Computed values

MgCu4In [F-43m] was studied in the RPA on the volume (on r2SCAN's orbitals), where its V_RPA equals 14.50 Å³ per atom.